compound  space group  case  functional  result
SrAl  P6_3/mmc  (10-10) surface, 3.9 Å thick film  GGA-PBEsol  specific surface energy 0.81 J/m2
Sb2SSe2  R-3m  sheet, 1 layer  PET-OMat-S+D3(BJ) (machine-learned potential)  cleavage energy 0.33 J/m2